Calculated properties

crystal & case & theory & remark & result \\
\hline
4H-SiC & O$_\text{i}$–Mg$_\text{Si}$ complex, 4H polytype, charge +1, Cs symmetry, atom: the defect's O, with 1 C, 1 Si and 1 Mg as neighbours & r2SCAN & - & single-atom (Einstein) wavenumber (stiffest axis, with all other atoms held) 904 cm-1; single-atom (Einstein) wavenumber (middle axis, with all other atoms held) 596 cm-1; single-atom (Einstein) wavenumber (softest axis, with all other atoms held) 281 cm-1 \\
polar orthorhombic (Pca21) ZrO2 with Gd on 12.5% of the cation sites and compensating vacancies on 3.12% of the O sites & clamped to the polar phase's (001) plane at +2% biaxial strain, in its own lowest orientation, one quasi-random Zr28Gd4O62 cell & r2SCAN & not checked against measurements; a more distorted form of the stress-free polar phase is lower & energy relative to the polar Pca21 film -16.5 meV per formula unit \\